Calculated properties

* amorphous In-Ga-Zn oxide (In:Ga:Zn = 1:4:1), Ga atom (bonded to 5 O; to 6 O without the defect; 2.31 Å from the defect) at an O vacancy holding two H (charge 0; as two H on metals; the missing O was bonded to 1 In, 1 Ga and 2 Zn; nearest metals Zn at 1.9 Å, Zn at 2.0 Å, In at 2.2 Å, Ga at 2.3 Å and Ga at 3.6 Å): HSE06 on r²SCAN geometries (remark: such values missed their lab check; a learned potential made the glass; includes a lasting rearrangement of the glass) nuclear quadrupole coupling constant C_Q of ⁷¹Ga -9.5 MHz
* amorphous Ga2O3, Ga atom (neighbours O at 1.85, 1.87, 1.90 and 1.95 Å; nearest metal Ga at 2.85 Å; 2.15 Å from the defect) at an O vacancy (charge +2; the missing O was bonded to 3 Ga; nearest metals Ga at 2.1 Å, Ga at 2.1 Å, Ga at 2.2 Å, Ga at 3.1 Å and Ga at 3.1 Å): r²SCAN (remark: such values missed their lab check; a learned potential made the glass) nuclear quadrupole coupling constant C_Q of ⁷¹Ga 24.8 MHz, quadrupolar asymmetry 0.25
* amorphous Ga-Zn oxide (Ga:Zn = 1:1), Ga atom (bonded to 4 O; 3.07 Å from the defect) at an O vacancy holding two H (charge 0; as two H on metals; the missing O was bonded to 2 Ga and 1 Zn; nearest metals Ga at 1.8 Å, Zn at 2.0 Å, Zn at 3.0 Å, Zn at 3.1 Å and Ga at 3.2 Å): HSE06 on r²SCAN geometries (remark: such values missed their lab check; a learned potential made the glass; includes a lasting rearrangement of the glass) nuclear quadrupole coupling constant C_Q of ⁷¹Ga 18.7 MHz